Simulation summary

* 3R-silver indium oxide(011̄2): the study of adsorption in HSE06+D4 (starting from r2SCAN's structures) energy of adsorption of CO from the D4-corrected HSE06 hybrid functional -0.34 eV
* NbNi₂ScSn₂(112̄0) (R3m, no. 160): the study of adsorption in HSE06+D4 (starting from r2SCAN+rVV10's structures) energy of adsorption of CO from the D4-corrected HSE06 hybrid functional -2.60 eV
* chalcopyrite magnesium germanium phosphide(110): the study of adsorption in HSE06+D4 (starting from r2SCAN+rVV10's structures) energy of adsorption of CO from the D4-corrected HSE06 hybrid functional -0.60 eV
* LiCuGa2Te4 (I-4), (100) surface: the study of adsorption in HSE06+D4 (starting from r2SCAN's structures) energy of adsorption of CO from the D4-corrected HSE06 hybrid functional -0.62 eV
* Ag₂CdGeSe₂Te₂(101) (C2, no. 5), slab: large: the study of adsorption in HSE06+D4 (starting from r2SCAN+rVV10's structures) energy of adsorption of CO from the D4-corrected HSE06 hybrid functional -0.27 eV
* B19 MoRh(100): the study of adsorption in HSE06+D4 (starting from r2SCAN's structures) energy of adsorption of CO from the D4-corrected HSE06 hybrid functional -2.258 eV
* CuPtZn₂(100) (Pmmn, no. 59): the study of adsorption in HSE06+D4 (starting from r2SCAN's structures) energy of adsorption of CO from the D4-corrected HSE06 hybrid functional -1.289 eV
* FePdSb6 (Pn-3), (100) surface, slab: large: the study of adsorption in HSE06+D4 (starting from r2SCAN+rVV10's structures) energy of adsorption of CO from the D4-corrected HSE06 hybrid functional -2.40 eV
* 4H-silicon carbide(112̄0) (P6₃mc, no. 186): the study of adsorption in HSE06+D4 (starting from r2SCAN's structures) energy of adsorption of CO from the D4-corrected HSE06 hybrid functional -1.34 eV
* AlGeTe(0001) (R3̄m, no. 166): the study of adsorption in HSE06+D4 (starting from r2SCAN+rVV10's structures) energy of adsorption of CO from the D4-corrected HSE06 hybrid functional -0.10 eV
* GeHg₄S₆(010) (Cc, no. 9): the study of adsorption in HSE06+D4 (starting from r2SCAN's structures) energy of adsorption of CO from the D4-corrected HSE06 hybrid functional -0.21 eV
* ordered Mg₀.₅Zn₀.₅Te(112) (P4̄m2, no. 115): the study of adsorption in HSE06+D4 (starting from r2SCAN+rVV10's structures) energy of adsorption of CO from the D4-corrected HSE06 hybrid functional -0.52 eV